r2SCAN meta-GGA gives Hg₃Se₂Te (C2, no. 5) a hole mass (harmonic mean over directions) of 0.744 m_e. HSE06 hybrid DFT gives LiAg₂Si (Fm3̄m, no. 225) a computed band gap of 0.00 eV. r²SCAN+rVV10 gives TiMnPt₂ (I4/mmm, no. 139) a volume of 14.8 Å³ per atom. HSE12s predicts that Ag₂CuAl₃ (Cmmm, no. 65) has a computed band gap of 0.00 eV.